- the second transition state in the aqueous cleavage of the Mo-O bond of MoO2(OH)-OMoO2OH (a cluster model of MoO3) by NH3, 3 further explicit waters, etchant at 1 mol/L, a path on which the metal first binds the new group; at this point: Mo-O breaks: ωB97M-V/SMD//B3LYP-D4 (remark: the vibrations don't confirm a saddle) intrinsic atomic orbital charge on the central Mo 1.89 e, intrinsic atomic orbital charge on the leaving O -0.73 e